First-principles data

formula  space group  system  functional  remark  surface energy [J/m²]
Ga2Ba3Si4  #12  (001)-oriented surface, film 8.8 angstroms in thickness  DFT-LDA  doubtful: it includes the strain energy of another functional's geometry  0.75